Ni (space group #225), (001) facet, 5.2 Å thick | DFT (PBEsol) | DOS within ~0.2 eV of E_F 1.618 states/eV per atom | DOS spin polarization near E_F -78.90 % | largest atomic spin magnetic moment 0.779 Bohr magnetons
CGe2Si3 (space group #156), (11-20) facet, 9.1 Å thick | DFT (PBE) | DOS within ~0.2 eV of E_F 0.162 states/eV per atom
S3SeSnTa (space group #6), ultrathin sheet, 1-layer | LDA+SOC | DOS within ~0.2 eV of E_F 0.403 states/eV per atom
CoCu2Ni (space group #119), (100) facet, 7.1 Å thick | DFT (PBEsol) | DOS within ~0.2 eV of E_F 1.171 states/eV per atom | DOS spin polarization near E_F -73.58 % | largest atomic spin magnetic moment 1.795 Bohr magnetons
Al3Zr, thin (100)-oriented layer, thickness ~8 Å, Ir replacing the outermost Al atoms | DFT (PBE) | DOS within ~0.2 eV of E_F 0.704 states/eV per atom
WMo3 (space group P4/mmm) | revPBE | DOS within ~0.2 eV of E_F 0.519 states/eV per atom | average v_F 4.711 10⁵ m/s
TaMoSe4 (space group Pmmn), sheet, 2 layers | optB88-vdW | DOS within ~0.2 eV of E_F 0.584 states/eV per atom
PtZn (space group #198) | r2SCAN meta-GGA | DOS within ~0.2 eV of E_F 0.380 states/eV per atom
Ag2In3, (0001) film, about 12 Å thick, with Sb for the outermost In | r²SCAN+rVV10 (remark: doubtful) | DOS within ~0.2 eV of E_F 0.416 states/eV per atom
BaMn2P2, thin (101)-oriented layer, thickness: approx. 7 Å | RPBE | DOS within ~0.2 eV of E_F 0.768 states/eV per atom | DOS spin polarization near E_F -49.90 % | largest atomic spin magnetic moment 2.779 Bohr magnetons
Ge2NiPt, thin (010)-oriented layer, ≈11-Å-thick layer with the outermost Ge substituted by Si, indices in the ordered crystal's lattice basis | DFT (PBEsol) | DOS within ~0.2 eV of E_F 0.406 states/eV per atom
rock-salt NTi, (110) facet, 7.5 Å thick | DFT (PBE) | DOS within ~0.2 eV of E_F 0.513 states/eV per atom
Cu2Pt (space group #164) | DFT (PBEsol) | DOS within ~0.2 eV of E_F 0.375 states/eV per atom | average v_F 7.960 10⁵ m/s
Ga2InMn3Ni6 (space group #164), (10-10) facet, 10.8 Å thick | DFT (PBE) | DOS within ~0.2 eV of E_F 0.701 states/eV per atom | DOS spin polarization near E_F -30.12 % | largest atomic spin magnetic moment 3.730 Bohr magnetons
NbRuAl2 (space group I-4m2), (100) surface, 3.9 Å film | rSCAN | DOS within ~0.2 eV of E_F 0.902 states/eV per atom
Al2Pd (space group #225), (311) facet, 5.3 Å thick | DFT (PBEsol) | DOS within ~0.2 eV of E_F 0.629 states/eV per atom
tetragonal WSi2 (space group I4/mmm), (110) surface, 20.4 Å film | r²SCAN+SOC | DOS within ~0.2 eV of E_F 0.266 states/eV per atom
Ge2HfSi2Ti (space group #22), (110) facet, 6.5 Å thick | optB88-vdW | DOS within ~0.2 eV of E_F 0.471 states/eV per atom
ordered Zr0.25Ti0.75N (space group #12) | r²SCAN+D3(BJ) | DOS within ~0.2 eV of E_F 0.394 states/eV per atom
FeSb2 (space group Pnnm), (010) surface, 6.4 Å film | DFT (PBE) (remark: doubtful) | DOS within ~0.2 eV of E_F 0.649 states/eV per atom
Al3Ag, (111) film, about 9 Å thick | WC (remark: doubtful) | DOS within ~0.2 eV of E_F 0.358 states/eV per atom
Ti2SiGe (space group P-6m2), (010) surface, 5.2 Å film | revPBE | DOS within ~0.2 eV of E_F 0.872 states/eV per atom
CaGe (space group Cmcm), (001) surface, 15.7 Å film | r2SCAN meta-GGA | DOS within ~0.2 eV of E_F 0.177 states/eV per atom
CMoTi (space group #156), (11-20) facet, 7.5 Å thick | DFT (PBEsol) | DOS within ~0.2 eV of E_F 0.788 states/eV per atom
WSTe (space group Pm), sheet, 2 layers | PBE+D3(BJ) | DOS within ~0.2 eV of E_F 0.274 states/eV per atom
Ge2Mn2Th (space group #139) | r2SCAN meta-GGA | DOS within ~0.2 eV of E_F 0.804 states/eV per atom | DOS spin polarization near E_F -19.24 %
NbSe2 (space group #194), ultrathin sheet, 1-layer | optB88-vdW | DOS within ~0.2 eV of E_F 0.905 states/eV per atom
CdO, (001) film, about 12 Å thick | revPBE+D3(BJ) (remark: doubtful) | DOS within ~0.2 eV of E_F 0.049 states/eV per atom
Os4Cd3Si3 (space group C2/m), (100) surface, 14.0 Å film | r2SCAN meta-GGA | DOS within ~0.2 eV of E_F 0.674 states/eV per atom
AgNi2Sn (space group #225) | DFT (PBEsol) | DOS within ~0.2 eV of E_F 0.551 states/eV per atom | average v_F 6.293 10⁵ m/s
Cd3Sc (space group #194), (0001) facet, 4.9 Å thick | DFT (PBEsol) (remark: doubtful) | DOS within ~0.2 eV of E_F 1.151 states/eV per atom
CSi3 (space group #160) | DFT (PBE) | DOS within ~0.2 eV of E_F 0.186 states/eV per atom | average v_F 6.389 10⁵ m/s